Simulation summary

Task: estimate the PBEsol result for zircon-type LuPO4 (at 15 GPa).
Answer: calculated band gap Eg 6.54 eV
As measured, LuPO4 (I41/amd) at ambient pressure has a band gap of 8.27 eV (approximate value).

Task: estimate the PBE result for Mg10TlIn [C2] (-3.6% biaxial strain in the (001) plane, other dimensions held).
Answer: calculated band gap Eg 0.00 eV

Q: What does PBEsol give for AgSn3 [Cmmm]?
A: The calculated band gap Eg is 0.00 eV.

Task: estimate the PBE result for HfZrSi2O8 [P2].
Answer: calculated band gap Eg 3.69 eV